crystal & space group & system & functional & result \\
\hline
Ge$_2$Ni$_3$Ru$_3$Si$_2$ & Cm, no. 8 & (010) biaxial strain, ε = -1% & DFT-PBEsol & calculated band-gap energy 0.00 eV \\
AmBi & R-3m, no. 166 & - & DFT (LDA) & DOS within ~0.4 eV of E$_F$ 2.322 states/eV per atom; highest Gamma-point phonon wavenumber of the calculated cell 111.9 cm⁻¹; maximum atom-resolved spin moment 6.253 μ_B \\